* HfLa4As5 (I4), P_As defect (next to 2 Hf and 4 La), sublattice concentration 1/15: DFT (r2SCAN) substitutional energy -0.11 eV
* Rh2CrSb (I4/mmm), Mo_Cr defect, sublattice concentration 1/8: DFT (PBEsol) substitutional energy 0.69 eV